Computed values

[PET-MAD-S 1.6 (machine-learned potential)] tetragonal Cu3Ag3Au2 (P4mm, #99): stiffness matrix element C44 = 49.66 GPa